WC gives hexagonal magnesium chromium molybdenum nitride (Mg2CrMoN4) (P-6m2) (1:1 superlattice) an average DOS within approximately ±0.4 eV of the Fermi level of 0.093 states/eV per atom.
PBEsol predicts that rhombohedral Ti2Zn3Rh3 intermetallic (R-3m) (1:1 superlattice) has an average DOS within approximately ±0.4 eV of the Fermi level of 0.849 states/eV per atom.
vdW-DF3-opt1 gives tetragonal Cu6InSn intermetallic (P4/nmm) (2:2 superlattice) an average DOS within approximately ±0.4 eV of the Fermi level of 0.256 states/eV per atom.
HSE06 gives trigonal zinc chromium tungsten nitride (Zn2CrWN4) (P3m1) (1:1 superlattice) an average DOS within approximately ±0.4 eV of the Fermi level of 0.048 states/eV per atom.
r2SCAN-L gives hexagonal Mg2NiAl intermetallic (P6_3/mmc) an average DOS within approximately ±0.4 eV of the Fermi level of 0.366 states/eV per atom.
PBEsol predicts that ZrVPt4Ga2 (P-3m1) (2 + 2 superlattice) has an average DOS within approximately ±0.4 eV of the Fermi level of 0.581 states/eV per atom, a Voigt–Reuss–Hill shear modulus of 54.25 GPa, an isotropic Young's modulus in the Voigt–Reuss–Hill (VRH) scheme of 149.6 GPa, a Hill-averaged Poisson ratio of 0.379, a polycrystalline P-wave velocity of 4.503 km s⁻¹ and an isotropic aggregate V_S of 1.991 km s⁻¹.
r²SCAN predicts that orthorhombic LaCoNi intermetallic (Imma) has an average DOS within approximately ±0.4 eV of the Fermi level of 0.849 states/eV per atom, a spin polarization P close to the Fermi level of -17.68 % and a highest spin moment of any atom of 1.227 μB.
PBEsol predicts that tetragonal HfZrNi2Au2Si4 (P-4m2) (1:1 superlattice) has an average DOS within approximately ±0.4 eV of the Fermi level of 0.373 states/eV per atom, a Voigt–Reuss–Hill shear modulus of 58.77 GPa, an isotropic Young's modulus in the Voigt–Reuss–Hill (VRH) scheme of 158.4 GPa, a Hill-averaged Poisson ratio of 0.348, a polycrystalline P-wave velocity of 5.039 km s⁻¹ and an isotropic aggregate V_S of 2.436 km s⁻¹.